Computed values

- strontium stannate(11-20) slab (R-3c), 5.8 Å film: HISS E_vac − E_CBM 2.94 eV
- InAl4P3Sb2(11-20) slab (R3m), 4.1 Å film: WC E_vac − E_CBM 3.53 eV
- Ga2Si2O7 (P21/c), (010) surface, 9.4 Å film: BEEF-vdW E_vac − E_CBM 5.33 eV
- Li2CaI4(110) slab (C2/m), 13.0 Å film: DFT-LDA E_vac − E_CBM 2.96 eV
- ordered Mg0.5Hg0.5S(010) slab (Cm), 10.3 Å film: GGA-PBEsol E_vac − E_CBM 4.36 eV
- BaMgBiF(100) slab (P4/nmm), 13.9 Å film: HSE E_vac − E_CBM 2.18 eV
- LiNbO3-type LiUO3(11-20) slab, 5.4 Å film: HSE E_vac − E_CBM 2.34 eV
- YZnSbO(100) slab (P4/nmm), 4.0 Å film: GGA-PBEsol E_vac − E_CBM 3.14 eV